Calculated properties

Bis(ethylcyclopentadienyl)ruthenium adsorbed on a full inhibitor layer of phenol (bound by phenol → C6H5O* + ½ H2; 2.5 per nm²) on Ru(0001) (clean surface) (1.57 nm² cell) was studied in transition-state theory on rev-vdW-DF2//r2SCAN+rVV10 (remark: not checked against measurements; with estimated vibrations), where its Arrhenius activation energy Ea,des for desorption of the intact molecule, T = 250 °C equals 0.72 eV, its base-10 logarithm of the rate constant for desorption of the intact molecule in s⁻¹ at 150 °C equals 9.7, its base-10 logarithm of the rate constant for desorption of the intact molecule in s⁻¹ at 250 °C equals 11.3 and its base-10 logarithm of the rate constant for desorption of the intact molecule in s⁻¹ at 350 °C equals 12.4.